DFT results

We ran DFT (r2SCAN) on Mg₂Cu₅Ga₄ (Fmmm) and found that its mean atomic volume is 15.8 Å³/atom.